Calculated properties

Crystal & Symmetry & Case & Functional & Remark & Result \\
\hline
palladium platinum boride (Pd$_{5}$PtB$_{4}$) & C2 & - & r2SCAN & - & formation energy -0.18 eV per atom \\
intermetallic TiNi$_{3}$Zn$_{2}$ & P4/mmm & - & PBEsol & - & volume 12.0 Å³ per atom \\
iridium tungsten oxide (Ir$_{3}$WO$_{8}$) & Immm & - & vdW-DF-C09 & doubtful: it includes the strain energy of another functional's geometry & formation energy -1.34 eV per atom \\
NaLiH$_{2}$S$_{2}$ & C2 & $\mathrm{I_{S}}$ center, site fraction 1/8 & PBEsol+D3(BJ) & doubtful & net spin moment of the cell 0.333 μB \\
Ca$_{2}$SnGeSe$_{4}$ & P2/m & $\mathrm{V_{Ge}}$ (q = 0) center, supercell size: 32 atoms & r²SCAN+rVV10 & - & calculated widest gap near the Fermi level 1.514 eV; calculated gap between filled and empty levels 0.000 eV \\
SrRuZnP & P4/nmm & - & r2SCAN & - & volume 22.1 Å³ per atom \\
indium zirconium selenide (In$_{2}$ZrSe$_{3}$) & P2$_{1}$/m & $\mathrm{As_{Se}}$ center (3-fold site), site fraction 1/12 & vdW-DF-cx & doubtful: it includes the strain energy of another functional's geometry & substitution energy 1.06 eV \\
zirconium tantalum molybdenum sulfide (ZrTaMo$_{2}$S$_{8}$) & P$\bar{6}$m2 & $\mathrm{V_{Mo}}$ (q = 0) center, 36-atom supercell, elemental reference states & PET-MAD-S 1.6 (machine-learned potential) & doubtful: it includes the strain energy of another functional's geometry & formation energy 6.22 eV \\
intermetallic BaIrGa$_{6}$ & P4/mmm & $\mathrm{V_{Ga}}$ (q = 0) center (next to 5 Ga), supercell size: 32 atoms & HSE06 & - & density of states within about 0.4 eV of the Fermi level 0.370 states/eV per atom \\
HfTeSe4 & C2/m & sheet, 2 layers & TASK & - & hole mass (harmonic mean over directions) 0.261 m_e \\
intermetallic Zn$_{2}$In$_{3}$ & - & (100) slab, around 11 angstroms thick, outermost indium swapped out for gallium & optB86b-vdW & - & work function 4.39 eV \\
HfZrTaSe6 & P3m1 & Bi substituting for Ta, 1 in 4 & mBEEF & doubtful: it includes the strain energy of another functional's geometry & substitution energy 1.06 eV \\
intermetallic Ni$_{2}$Cu$_{4}$Al$_{9}$ & P$\bar{3}$m1 & $\mathrm{Fe_{Ni}}$ center, site fraction 1/6 & HSE06 & - & substitution energy 1.73 eV \\
LaScB$_{2}$O$_{6}$ & R$\bar{3}$ & - & HISS & - & calculated widest gap near the Fermi level 7.619 eV; calculated gap between filled and empty levels 7.619 eV \\
intermetallic Ti$_{3}$TaAl$_{4}$ & C2/m & $\mathrm{H_{i}}$ (q = 0) center, 32-atom supercell, elemental reference states & MACE-MPA-0 (machine-learned potential) & - & formation energy 0.01 eV \\
intermetallic Ti$_{4}$Al$_{3}$ & - & (0001) slab, around 11 angstroms thick, outermost aluminum swapped out for indium & PBEsol & - & net magnetic moment 0.10 μB per atom \\
intermetallic Ca$_{2}$Au$_{3}$InGa$_{4}$ & P$\bar{4}$m2 & $\mathrm{Ca_{i}}$ (q = 0) center, supercell size: 30 atoms & HSE06 & - & density of states within about 0.4 eV of the Fermi level 0.320 states/eV per atom \\
CaCu$_{2}$GeS$_{4}$(1 0 0) surface & I$\bar{4}$2m & 14.5-Å-thick slab & SG4 & - & electron affinity 3.64 eV \\
intermetallic Mg$_{3}$La$_{3}$Au$_{2}$In & P31m & $\mathrm{Al_{Mg}}$ center, site fraction 1/9 & r2SCAN & - & density of states within about 0.4 eV of the Fermi level 0.675 states/eV per atom \\
intermetallic W$_{3}$Al$_{8}$(1 0 0) surface & C2/m & 4.5-Å-thick slab & LDA & - & work function 4.24 eV \\
RaFeTeO$_{6}$ & P312 & $\mathrm{F_{i}}$ (q = 0) center, supercell size: 27 atoms & LDA+U & - & net spin moment of the cell 11 μB; largest spin moment on one atom 3.529 μB \\
Hf2MoFe3 & R-3m & Re substituting for Mo, 1 in 4 & r2SCAN & not the ground state; doubtful & substitution energy -0.71 eV \\
intermetallic Ba$_{3}$Sn$_{8}$Bi & P3m1 & - & PBEsol & - & density of states within about 0.4 eV of the Fermi level 0.497 states/eV per atom \\
zirconium chromium aluminum carbide (ZrCrAlC) & P$\bar{6}$m2 & - & PBEsol+DMFT & - & calculated band gap 0.00 eV \\
intermetallic Ti$_{4}$Ru$_{5}$Al(1 0 1) surface & P4/mmm & 11.9-Å-thick slab & r²SCAN+SOC & doubtful: it includes the strain energy of another functional's geometry & surface energy 3.11 J/m² \\
CaS2C2O6F6 & R-3 & sheet, 1 layer & mBEEF & - & electron affinity 1.37 eV \\
intermetallic Zr$_{2}$PdZn$_{2}$ & P4/mbm & $\mathrm{H_{i}}$ (q = 0) center, supercell size: 30 atoms & r2SCAN & - & density of states within about 0.4 eV of the Fermi level 0.671 states/eV per atom \\
alpha-HGaO2 & Pnma & (010) surface, 5.9 Å film & HSE12 & - & electron affinity 3.54 eV \\
NiI3 & R-3 & sheet, 1 layer & r²SCAN+rVV10 & - & net magnetic moment 0.26 μB per atom \\
intermetallic VW$_{2}$(0 0 1) surface & I4/mmm & 4.6-Å-thick slab & LDA & - & density of states within about 0.2 eV of the Fermi level 1.484 states/eV per atom \\
trigonal S3 Te1 V1 W1 & P3m1 & As dopant on a S site (As$_{S}$) (site 5 of 6), 1 out of 18 & r2SCAN & doubtful: it includes the strain energy of another functional's geometry & substitution energy 1.47 eV \\
BaSbO$_{3}$ & C2/m & - & r2SCAN & - & median energy of the optical transitions 5.927 eV \\